Hf3Ta2WN6 (P3m1, trigonal), +3% axial strain in the [11-20] direction / optB88-vdW / calculated band gap Eg: 0.00 eV
Ga3AsTe3 (R3m, rhombohedral) / hybrid DFT (HSE06) / N(E) within ~0.2 eV of EF: 0.180 states/eV per atom
TiNi6Ga (P4/mmm, tetragonal), shear strain of +5.4% between the [100] and [001] directions / rVV10 / calculated band gap Eg: 0.00 eV
TiSn3SSe7 (P3m1), -1.5% biaxial strain in the (0001) plane / PET-MAD-S 1.6+D3(BJ) (machine-learned potential) / atomic volume: 24.3 Å³ per atom
CaCu2Se4 (I41/a, tetragonal), P = 1 GPa / DFT-PBEsol / calculated band gap Eg: 0.00 eV
LaY3Si4 (Cm, monoclinic), Cm configuration, 44% heteroatomic pairs / DFT (r2SCAN) / ρ: 4.711 g/cm^3 / mean nearest-neighbour distance: 2.736 Å / length of lattice vector a: 8.753 Å / unit-cell parameter b: 12.86 Å / length of lattice vector c: 6.858 Å / angle between the a and c axes of the conventional cell: 108.9 deg
CaFe7O12 (Im-3, cubic) / WC (remark: not the ground state) / atomic volume: 9.0 Å³ per atom
TiAu3 (Pm-3m, cubic) / HISS / N(E) within ~0.2 eV of EF: 0.418 states/eV per atom / spin polarisation in the vicinity of the Fermi level: 28.42 % / largest local spin magnetic moment μ_spin: 1.776 μ_B
C14H12CoN2O10 (P-1, triclinic), P = 2 GPa / rVV10 (remark: doubtful) / effective mass of electrons: 1.30 m₀
Mo2Al3 (I4/mmm, tetragonal), +2.4% (001) biaxial strain / PBEsol+DMFT / largest long-lived d-shell local moment in the paramagnetic state: 0.105 μ_B / largest equal-time local magnetic moment of any d shell: 1.742 μ_B / quasiparticle mass renormalisation: 1.096
Zr3S4Te2 (P3m1, trigonal), P = 4.5 GPa / rev-vdW-DF2 / atomic volume: 22.5 Å³ per atom
Mn2Ir (Fd-3m) / optB88-vdW (remark: doubtful: it includes the strain energy of another functional's geometry) / E_f: -0.06 eV per atom
Li4RhAg3 (R-3m, rhombohedral) / DFT-PBEsol / compression modulus: 64 GPa
Xe (Fm-3m, cubic), R-3m symmetry prior to optimization / PBEsol+D3 / energy relative to the face-centred cubic (fcc) structure: 0.00 meV/atom
CCl3F3Si (C2/m, monoclinic) / r2SCAN+D3(BJ) / calculated minimum direct band gap: 6.827 eV
C4H12I2CuN20 (P4nc, tetragonal) / rVV10 / atomic volume: 12.3 Å³ per atom
VI3 (C2/m, monoclinic) / HSE06+D3(BJ) / largest local spin magnetic moment μ_spin: 2.058 μ_B
C4H12Br4FeAs (F-43m), at 1 GPa / GW (G₀W₀@HSE06) / calculated band gap Eg: 5.00 eV
K2MnS2 (Ibam, orthorhombic) / DFT (r2SCAN) / effective mass of electrons: 3.25 m₀
VTe2 (P63mc, hexagonal) / MS-PBEl / magnetic moment: 0.45 μ_B/atom
NiPt2Al4 (C2/m) / DFT-PBEsol / N(E) within ~0.2 eV of EF: 0.374 states/eV per atom
Al3PAs2 (I-4m2, tetragonal) / evGW0@r2SCAN / calculated band gap Eg: 2.24 eV
CsScMnI6 (P312, trigonal) / PBEsol+SOC / largest local spin magnetic moment μ_spin: 4.306 μ_B / maximum absolute local orbital moment: 0.029 μ_B
Rb2KNaCu2Sb2 (Pm, monoclinic) / PET-OMat-S (machine-learned potential) / E_f: -0.27 eV per atom
C5H7Br2N5 (Pnma, orthorhombic) / r2SCAN+D3(BJ) / atomic volume: 11.6 Å³ per atom
IF5 (Cmc21, orthorhombic) / HSE06+D3 / calculated minimum direct band gap: 6.636 eV
La4AgZn2Al (C2/m, monoclinic), ordered variant in C2/m / PET-OMAD-S (machine-learned potential) (remark: doubtful: it relaxed to a cell whose proportions differ from the given one's by over 8%) / maximum phonon frequency at Γ (simulation cell): 219.4 cm^-1 / energy relative to the R-3m ordering: -6.748 meV/atom
TiMo2S6 (Cm), -2% biaxial strain in the (100) plane / r2SCAN+D3(BJ) / longest center-to-vertex distance in the Mo coordination polyhedron: 2.440 Å / strain perpendicular to the (100) plane: 1.771 %
LaAlSiO5 (C2/c, monoclinic) / LAK / strong-absorption onset (α = 10 μm⁻¹): 6.189 eV / 589 nm reflectivity: 8.700 % / real refractive index (589 nm): 1.837 / k at 589 nm: 0.000 / real refractive index (193 nm): 2.261 / k at 193 nm: 0.202
LaBiO4 (C2/c, monoclinic) / hybrid DFT (HSE06) / smallest first-neighbour distance of bismuth: 2.018 Å / longest center-to-vertex distance in the Bi coordination polyhedron: 2.341 Å
Cu4NpO5 (I4/m, tetragonal) / ωB97X / magnetic moment: 0.10 μ_B/atom
NiAlSn (F-43m, cubic) / mBEEF / E_f: -0.43 eV per atom